DFT results

Formula	Space group	Case	Theory	Remark	Substitution energy [eV]
inverse spinel Mg$_{2}$SnO$_{4}$	#74	$\mathrm{In_{Sn}}$, substitution level 1/4	PBE	-	2.4
alpha-LiAlO$_{2}$	#166	$\mathrm{Ge_{Al}}$, +1% biaxial strain in the (0001) plane (cubic {111}), 1 in 13 substituted	PBEsol+D3(BJ)	doubtful: it includes the strain energy of another functional's geometry	5.8